Within r²SCAN-L, trigonal HfTi3Si2C6 [P3m1] is found to have a volume of 12.6 Å³ per atom.
orthorhombic Ga3NP2 [Imm2] was studied in r2SCAN meta-GGA, where its volume equals 16.9 Å³ per atom.
Within GFN1-xTB (tight binding), Ga3P2As [P3m1] (-0.75% biaxial strain in the (0001) plane) is found to have a volume of 22.7 Å³ per atom.
Within DFT (PBEsol), orthorhombic Ga3PSb2 [Pmm2] is found to have a volume of 25.5 Å³ per atom.